We ran r2SCAN on orthorhombic IrSi (space group Pnma) (MnP-type phase, cell edges b < a < c, stretched along [100] with zero transverse and shear stresses) and found that its length of the most stretched Ir–Ir bond at 0% tensile strain is 2.826 Å, its length of the most stretched Ir–Ir bond at 1% tensile strain is 2.854 Å, its length of the most stretched Ir–Ir bond at 2.5% tensile strain is 2.895 Å, its length of the most stretched Ir–Ir bond at 3.8% tensile strain is 2.930 Å, its length of the most stretched Ir–Ir bond at 4.4% tensile strain is 2.947 Å and its length of the most stretched Ir–Ir bond at 5% tensile strain is 2.964 Å.